LaLuGa2O6 (R32) was studied in HSE06 hybrid DFT, where its volume equals 11.3 Å^3/atom.

CsEuS2 (R-3m, No. 166) was studied in MACE-MPA-0 (machine-learned potential), where its volume equals 31.9 Å^3/atom.